Calculated properties

r2SCAN+rVV10 run on initially clean (10-10) facet of wurtzite-phase ZnO with HBr adsorbed to an areal density of 0.7 × 10¹⁴ cm⁻², surface area of 1.34 nm² per cell finished: shift of the vacuum level from the unmodified surface, relative to the potential deep in the slab = 0.11 eV
RPBE//r2SCAN+rVV10 run on rearranged configuration of a-Si3N4 with surface NH2 and NH after F-for-NH2 substitution at 2.6 nm⁻², surface area of 1.16 nm² per cell (remark: one patch of a glass that a learned potential made) finished: shift of the vacuum level from the unmodified surface, relative to the potential deep in the slab = 0.78 eV
rev-vdW-DF2//r2SCAN+rVV10 run on amorphous HfO2 with an initial OH coverage of 6.7 nm⁻², after substitution of 1.7 OH/nm² by F, surface area of 1.20 nm² per cell (remark: one patch of a glass that a learned potential made) finished: shift of the vacuum level from the unmodified surface, relative to the potential deep in the slab = 0.45 eV
rev-vdW-DF2//r2SCAN+rVV10 run on AlN(10-10) slab with 1.1 HCl per nm² adsorbed on its originally bare surface, surface area of 0.93 nm² per cell finished: shift of the vacuum level from the unmodified surface, relative to the potential deep in the slab = 0.53 eV
r2SCAN+rVV10 run on previously adsorbate-free (-111) face of monoclinic-phase ZrO2 in which 6.8 oxygen atoms per nm² have been exchanged for sulfur, surface area of 1.33 nm² per cell finished: shift of the vacuum level from the unmodified surface, relative to the potential deep in the slab = 1.55 eV
rev-vdW-DF2//r2SCAN+rVV10 run on H-terminated Si(111) (one H per top Si atom) with 5.2 H per nm² additionally adsorbed, surface area of 1.15 nm² per cell (remark: a rebuilt layer, which a real surface needn't reach; r2SCAN+rVV10 missed its lab check on level shifts) finished: shift of the vacuum level from the unmodified surface, relative to the potential deep in the slab = 0.07 eV
HSE06//r2SCAN+rVV10 run on hydroxylated α-Al2O3(0001), with 15.3 bridging OH per nm², after adsorbing 0.7 HF per nm², 1.37 nm² cell (remark: a rebuilt layer, which a real surface needn't reach) finished: shift of the vacuum level from the unmodified surface, relative to the potential deep in the slab = 0.09 eV
HSE06//r2SCAN+rVV10 run on OH-covered am-SiO2 in a rearranged geometry, with 2.8 × 10¹⁴ OH/cm² replaced by Cl, surface area of 1.45 nm² per cell (remark: a rebuilt layer, which a real surface needn't reach; one patch of a glass that a learned potential made) finished: shift of the vacuum level from the unmodified surface, relative to the potential deep in the slab = 0.76 eV